At the PET-OMat-S (machine-learned potential) level, orthorhombic ScNaSnS4 (Imma) shows an E_form of -1.1 eV per atom.
According to PET-OMat-S (machine-learned potential), cubic NbCo4Pt (F-43m) has an E_form of -0.2 eV per atom.
According to TPSS, tetragonal Ba2CuBr6 (I4/mmm) (remark: doubtful: it includes the strain energy of another functional's geometry) has an E_form of -1.6 eV per atom.
According to rVV10, monoclinic CoTeCl (C2/m) has an E_form of -0.5 eV per atom.